## reaction Al(EtCp)(CH3)* → Al(CH3)* + (EtCp)* on Al-terminated NiAl(100)
optB88-vdW//rev-vdW-DF2 results
remark: the same calculation in rev-vdW-DF2 missed its lab check; an adsorbate's ring lies on the surface, and has nearly left its metal
intrinsic activation energy of the surface step, from the adsorbed reactant: 0.42 eV

## freestanding (010)-oriented antipolar Pbca Hf0.5Zr0.5O2 thin film with a thickness of 6 cation layers, orientation given for a 10.0 Å × 5.2 Å × 5.1 Å cell, alternating hafnium and zirconium planes, biaxial strain ε = +1.5%, bare surfaces
PBEsol on r²SCAN+rVV10 geometries results
remark: not checked against measurements; it may have no barrier to the lower form; only metastable
surface energy σ (mean of both faces, relative to the equally strained crystal): 1.5 J/m²
energy relative to the unstrained bulk monoclinic (P21/c) phase: 482.7 meV per cation
magnitude of the vacuum potential step across the slab: 0.03 eV

## Si dangling bond with three N back-bonds plus an added Br atom near the interface between Si3N4 and the polar faces of GaN, amorphous Si3N4 on GaN(000-1) (N face), interface no. 2, 1.0 Å from the interface into the Si3N4
TASK results
remark: one site in one model; one charge is only metastable; the glass itself may hold the carrier; a lower structure may be missing; the passivant doesn't stay bonded at the defect; the defect moves or rebonds away from this site; a nearby site is lower; a lower state of another sort isn't counted; its rebonding leaves an atom further out short of a bond; the same calculation in HSE06 missed its lab check
energy of the +2/+1 transition level relative to the valence-band edge of GaN: 0.30 eV

## clean Al(111) surface, surface Al atom (bonded to 6 Al, and to C and Co of the adsorbate; 0.3 Å above the adsorbate-free surface's top heavy atom) beside the adsorbed product of the step Co(C5H5)(CO)* → Co(C5H5)* + CO* (earlier: CoCp(CO)2 dissociates at its bond to CO), adsorption density 0.91 nm⁻²
PBEsol ΔSCF on r²SCAN+rVV10 geometries results
remark: its lab check passed, but had no case like this; the product may have lower forms
Al 2p3/2 binding energy (referenced to the Fermi level, calibrated to one measured line): 72.81 eV
Al 2p3/2 binding energy shift relative to the substrate peak: 0.17 eV

## gaseous MnO2Cl, name: chlorodioxomanganese
binary-encounter-Bethe (BEB) theory on Hartree-Fock orbitals with an ωB97M-V threshold results
remark: not checked against measurements; its ionization threshold is unsure; Hartree-Fock's electronic state differs from DFT's, so it's rougher; a ground state's spin is unsure
total ionization cross section at an incident electron energy of 12 eV: 0.0165 Å²

## the aqueous cleavage of the Si-H bond of Si(OSiH3)(SiH3)2-H (a cluster model of silicon's native oxide) by OH⁻ with N(CH3)4⁺, 3 further explicit waters, etchant at 1 mol/L, its parts already together, associative path
ωB97M-V/SMD//B3LYP-D4 results
remark: this method missed its lab check
Gibbs free energy of the reactant complex relative to the separated reactants at 25 °C: 26.6 kJ/mol
Gibbs free energy of the first transition state (Si-O bond formation and H transfer) relative to the separated reactants at 25 °C: 26.7 kJ/mol
Gibbs free energy of the first intermediate (adduct) relative to the separated reactants at 25 °C: -1.5 kJ/mol
ΔG(separated reactants → Int2) at 25 °C, with the bond cleaved and a new substituent on the central atom: 18.1 kJ/mol
relative Gibbs energy of the post-reaction complex (25 °C, separated reactants as zero): -91.2 kJ/mol

## cleavage of the Sn–O bond in the tin-oxo resist model cluster Sn(CH3)(OH)2-OSn(OH)2CH3 by aqueous H3PO4, 3 additional explicit water molecules, 1 M etchant, pathway in which the metal first binds the incoming group
PBE0-D3(BJ)/SMD//B3LYP-D4 results
remark: this method missed its lab check; includes the metal's uptake of water; the metal may hold too few waters; forms with a further bridge, which can be much lower, were left out
Gibbs free energy of the reactant complex relative to the separated reactants at 25 °C: -44.1 kJ/mol
Gibbs free energy of the first transition state (Sn-O bond formation) relative to the separated reactants at 25 °C: -10.7 kJ/mol
Gibbs free energy change from the separated reactants to the bond-intact intermediate bearing a new non-water ligand on the metal center at 25 °C: -38.1 kJ/mol

## H interstitial in an amorphous In-W mixed oxide (In:W = 5:1 by moles of metal), -1 charge, hydroxyl H on an O linked to In at 2.15, 2.23 Å, next O at 1.85 Å from H
r²SCAN results
remark: a learned potential made the glass; this method's wavenumbers just missed their lab check
ν_O-H (harmonic): 3498 1/cm
d_O-H: 0.976 Å
Bader charge on H: 0.58 e

## amorphous oxide with a metal composition of In:Ga:Zn = 4:2:3, O atom (neighbours Ga at 1.90 Å (which has 4 O), Zn at 1.96 Å (4 O), In at 2.13 Å (5 O), Zn at 2.14 Å (4 O); 2.1 Å from the defect) at an O vacancy (charge +2; the missing O was bonded to 1 Ga and 2 Zn; nearest metals Zn at 2.0 Å, Ga at 2.1 Å, Zn at 2.3 Å, In at 3.5 Å and Ga at 3.6 Å)
r²SCAN with half a core hole results
remark: such values missed their lab check; a learned potential made the glass
O K-edge onset energy relative to that of the same atom in the defect-free cell: 0.92 eV
ΔE_centroid (O K-edge XAS, relative to the same atom without the defect): -0.33 eV

## amorphous InGaZnO4 surface with 6.9 OH groups per nm², band of the bend of OH bonded to two Zn (the 3rd highest in wavenumber of 3 such; one mode per cell) at the reacting site before the step O-MoO2Cl* + H2O → O-MoO2(OH)* + HCl (earlier: MoO2Cl2 binds at O-H and loses Cl as HCl), computational cell 1.2 nm² in area
GGA-PBEsol results
remark: not checked against measurements; one small patch, and a learned potential made the glass
IR band intensity per simulation cell (electric field along the surface normal): 14 km/mol

## an antiparallel bilayer of MgBr2 on HfSe2 midway between AbC AcB and AbC BaC stacking, sites lettered from the bottom, anions in capitals, strained to a common lattice
LDA results
remark: not checked against measurements
energy referenced to the AbC AcB stacking order: 16.86 meV per unit cell
vdW gap d_vdW (atomic plane to atomic plane): 3.204 Å
Δφ (electrostatic potential in vacuum, above minus below): 129.6 mV

## clean monoclinic ZrO2(001) surface, etch step *OH + *OH → *O + H2O(g) (H2O forming from OH and a neighbouring OH; once the site has reacted with 2 HCl), simulation box with 1.07 nm² in-plane area
rev-vdW-DF2//r²SCAN+rVV10 results
remark: not checked against measurements; the initial surface may have a lower form; the surface is metastable, as it has a lower form
reaction energy to separated products: 1.65 eV

## alpha-Al2O3 (space group R-3c, rhombohedral), Mo_i, charge +1, spin 1/2, about Ci symmetry, nucleus: Al with 6 O at 1.80 to 2.17 Å and 1 Mo at 2.26 Å, 2.26 Å from the atom with the most spin, mean of 2 alike
HSE results
remark: the isotropic part lacks core polarization
²⁷Al isotropic hyperfine coupling constant: -24.5 MHz
²⁷Al dipolar hyperfine coupling b (A_∥ = a_iso + 2b): 0.70 MHz

## gaseous ZnMe2(SMe2), name: (dimethyl sulfide)dimethylzinc
CCSD(T)//ωB97X-D3(BJ) results
remark: not checked against measurements
vertical ionisation energy (VIE): 8.77 eV
adiabatic ionization potential: 7.78 eV

## ligand dissociation step AlH2(acac)(ad) → AlH2(ad) + acac(ad) on the Al/Ru-terminated (110) face of RuAl, acac: acetylacetonate
RPBE//rev-vdW-DF2 results
remark: only an estimate, as no saddle converged
intrinsic activation energy of the surface step, from the adsorbed reactant: 3.65 eV
saddle-point energy with respect to the gaseous reactant: 0.78 eV

## Ru(PhEt) adsorbed on Ru(10-15) precovered with 13.3 O per nm², 1.35 nm² cell, PhEt: ethylbenzene
r²SCAN+rVV10//rev-vdW-DF2 results
remark: the same calculation in rev-vdW-DF2 missed its lab check on clean surfaces; the search may have missed a lower arrangement of the layer
formation energy relative to Ru(s), CH4(g) and H2(g): 7.26 eV

## amorphous oxide with a metal composition of In:Ga:Zn = 2:1:2, O atom (of a hydroxyl; neighbours Zn at 1.96 Å (which has 4 O), Zn at 1.96 Å (4 O), Zn at 2.19 Å (5 O); H at 0.978 Å; 0.98 Å from the defect) at interstitial H (charge +1; as a hydroxyl; nearest metals Zn at 2.4 Å, Zn at 2.5 Å, Zn at 2.5 Å, In at 2.6 Å and In at 3.0 Å), convolved with a 1 eV broadening function, energies calibrated on the observed peak of ZnO
r²SCAN with half a core hole results
remark: such values missed their lab check; a learned potential made the glass; includes a lasting rearrangement of the glass
O K-edge absorption threshold (taken at a cross-section of 0.25 Mb): 534.62 eV
O K-edge absorption centroid position in the 528–548 eV window: 540.34 eV
1st peak energy in O K-XANES (of 3 peaks): 538.0 eV
O K-edge absorption peak energy (2nd of 3 peaks): 539.7 eV
E_peak (O K-edge absorption, peak 3 of 3): 545.0 eV

## amorphous oxide with a metal composition of In:Ga:Zn = 1:2:1, O atom (bonded to 2 Ga and 1 Zn; 2.74 Å from the defect) at an O vacancy holding one H (charge +1; as H on metal; the missing O was bonded to 1 In and 2 Ga; nearest metals Ga at 1.7 Å, In at 2.7 Å, Ga at 2.9 Å, Ga at 3.0 Å and Zn at 3.1 Å)
LAK on r²SCAN geometries results
remark: such values missed their lab check; a learned potential made the glass
oxygen-17 quadrupolar coupling C_Q: -4.52 MHz

## bare GaN(10-10), F atom (in C5HF6O2; bonded to C; F-C 1.31 Å; one of 2 alike) of reacted hexafluoroacetylacetone (enol) (split into C5HF6O2 (on Ga and N) and H (on N)), coverage 1.01 per nm²
r²SCAN ΔSCF on r²SCAN+rVV10 geometries results
remark: its lab check passed, but had no case like this; other products may be lower
E_B(F 1s) (adsorbate-free surface E_vac = 0, calibrated to one experimental line): 693.63 eV

## gas-phase reaction Rh(CH2CHCH2)3 + HBr → Rh(CH2CHCH2)2Br + CH3CHCH2
ωB97M-V//ωB97X-D3(BJ) results
remark: this method missed its lab check on activation energies
activation enthalpy ΔH‡ at 298 K for the singlet pathway from isolated reactants: 28.2 kJ/mol

## α-cristobalite SiO2(101) slab with 4.9 single Si–OH groups per square nanometer of surface, reaction O-Ta(NtBu)(NEtMe)2* + H2O → O-Ta(NtBu)(NEtMe)(OH)* + HNEtMe (co-reactant's ligand exchange; following O-H* + Ta(NtBu)(NEtMe)3 → O-Ta(NtBu)(NEtMe)2* + HNEtMe; the grafted Ta is bonded to one O of the surface), simulation box cross-sectional area: 1.63 nm2
transition-state theory on r²SCAN+rVV10 results
remark: this method missed its lab check on barriers; a higher saddle may lie on the way; a lower path may exist; the products lie above the transition state; the reference surface relaxed to a lower form
log10 of the first-order rate constant in s⁻¹ for barrier crossing from the adsorbed state at 300 °C: 8.2
log10 of the first-order rate constant in s⁻¹ for barrier crossing from the adsorbed state at 400 °C: 8.6

## Al substituting for Si at the (111) twin boundary in MnP-type NiSi, substituting on the most compressed Si site, one solute atom per 1.14 nm²
r²SCAN results
remark: not checked against measurements
ΔE_seg from a substitutional site in bulk NiSi (negative = attractive): 0.11 eV

## zinc-blende InAs (space group F-43m, cubic), B_i, q = +1
HSE results
remark: from a small supercell, whose images affect the defect strongly
on-site IFC of B (softest axis): 1.9 eV/Å²
intermediate principal on-site spring constant k_mid of boron: 1.9 eV/Å²
on-site force constant of B along the stiffest direction: 34.2 eV/Å²

## amorphous oxide with a metal composition of In:Ga:Zn = 1:4:1, In atom (neighbours O at 2.12, 2.13, 2.16 and 2.27 Å; H at 1.77 Å; nearest metal Ga at 3.17 Å; 1.77 Å from the defect) at an O vacancy holding two H (charge 0; as two H on metals; the missing O was bonded to 1 In, 1 Ga and 1 Zn; nearest metals Ga at 1.7 Å, Zn at 2.1 Å, In at 2.3 Å, Ga at 3.3 Å and Ga at 3.7 Å)
LAK on r²SCAN geometries results
remark: such values missed their lab check, which had only other elements; a learned potential made the glass
¹¹⁵In quadrupolar coupling constant C_Q: 319 MHz
η (EFG): 0.69

## Sn substituting for Cu at the (112)[1-10] symmetric tilt grain boundary in θ-CuAl2, most stable site, one solute atom per 0.83 nm²
r²SCAN results
solute-to-nearest-Cu distance for the Sn solute: 2.57 Å
solute-to-nearest-Al distance for the Sn solute: 2.67 Å
Voronoi volume of the Sn solute: 17.3 Å³

## loss of one F atom from adsorbed Al(CH3)F to the Rh(100) surface, leaving Al(CH3)* and F*
harmonic transition-state theory on RPBE//rev-vdW-DF2 results
log10 k_fwd (s⁻¹) at 200 °C: 4.4
log10 k_fwd (s⁻¹) at 300 °C: 6.0
log10 k_fwd (s⁻¹) at 400 °C: 7.1
log10 k_b (s⁻¹ per site, unit coverages) at 300 °C: 10.8

## Nb(110) with 3.3 Cl per nm² on its terrace, etch step *NbCl3 + *Cl → NbCl4(g) (the Nb is an adatom, and takes Cl from the terrace), 1.23 nm² cell
rev-vdW-DF2//r²SCAN+rVV10 results
remark: not checked against measurements; a higher saddle may lie on the way; the saddle may be that of another motion
activation energy E_a: 0.39 eV
backward barrier from the adsorbed product state: 0.22 eV

## (100)-oriented Si slab with a 2×1 reconstruction and every dimer atom singly terminated by Br, one impact of a neutral 25 eV F atom, θ_i = 0°, b = 0.93 Å from Br at +2.1 Å and 0.70 Å from Si at 0 Å relative to the top, T_slab = 0 K, depth positive below the host's top atom and negative above
r²SCAN molecular dynamics results
remark: one trajectory, not a mean
instantaneous separation r between the projectile and its nearest neighbour at 0.6 fs: 3.39 Å
instantaneous separation r between the projectile and its nearest neighbour at 4.5 fs: 2.79 Å
instantaneous separation r between the projectile and its nearest neighbour at 8.4 fs: 2.21 Å
instantaneous separation r between the projectile and its nearest neighbour at 12.3 fs: 1.66 Å
instantaneous separation r between the projectile and its nearest neighbour at 16.6 fs: 1.28 Å
instantaneous separation r between the projectile and its nearest neighbour at 21.6 fs: 1.60 Å

## amorphous oxide with a metal composition of In:Ga:Zn = 2:1:3, O atom (of those within 4 Å) whose 1s level changes most at an O vacancy (charge 0)
HSE06 on r²SCAN geometries results
remark: such values missed their lab check; a learned potential made the glass; some sites may ionize in a larger cell; some sites include a lasting rearrangement of the glass
absolute value of C_Q(¹⁷O), averaged over 27 sites: 3.22 MHz
smallest magnitude of C_Q = e²qQ/h for ¹⁷O among 27 sites: 1.69 MHz
highest absolute value of C_Q(¹⁷O) across 27 sites: 5.84 MHz
1σ variation over 27 sites in the unsigned ¹⁷O NMR quadrupolar coupling C_Q: 1.28 MHz
average magnitude of C_Q = e²qQ/h for ¹⁷O over the 3 sites with a bonding environment of 2 In and 1 Ga: 4.05 MHz
average magnitude of C_Q = e²qQ/h for ¹⁷O over the 4 sites with a bonding environment of 2 In and 2 Zn: 2.76 MHz

## Cl transfer to the surface (Si2Cl6* → SiCl2SiCl3* + Cl*) on the Si-terminated TaSi2(10-12) slab with a preadsorbed Br layer of 6.5 atoms nm⁻², slab area 1.53 × 10⁻¹⁴ cm² per cell
harmonic transition-state theory on RPBE//rev-vdW-DF2 results
remark: the barrier may be too high, as the path starts above the reactants' lowest state; the layer rearranges into a higher form than its reference, and a lower one may exist; DFT didn't follow the whole path; may be too fast, as any rise to the separated fragments isn't counted
log10(s_r) at 300 °C, with s_r the reactive sticking coefficient without blocking by the layer: -38.4

## MgO (space group Fm-3m, cubic), F_O-F_O associate, charge +1, spin 1/2, about D2h symmetry
DD-PBE0 on HSE06 geometries results
remark: this charge is never the stable one
total fluorine spin population: 0.21 electrons
total magnesium spin population: 0.53 electrons
total oxygen spin population: 0.26 electrons

## hexafluoroacetylacetone (enol) adsorbed on bare wurtzite ZnO(10-10), coverage 0.75 per nm², reacted: split into C5HO2F6 (on Zn) and H (on O), 1 O-H bond opened
rev-vdW-DF2//r²SCAN+rVV10 results
remark: not checked against measurements; other products may be lower
reactive adsorption energy E_ads vs. gas-phase adsorbate (more negative = stronger binding): -2.18 eV